- HgMgS2 in P3m1, +2% uniaxial strain along [0001], other dimensions held: GW (G0W0@PBE) computed minimum vertical band gap 1.338 eV
- Cd2 S2 Se1 Zn1 in P3m1: DFT-PBE heat of formation -0.63 eV atom⁻¹
- Cs1 F6 Rb2 Sc1 in I4/m, biaxially strained by -1.2% in the (110) plane: DFT (LDA) average electron effective mass 0.49 m_0
- Ga3 Gd1 O6 in Cm: DFT-PBEsol hole effective mass mh* harmonically averaged over directions 1.484 m_0, maximum site-projected spin moment 6.769 μ_B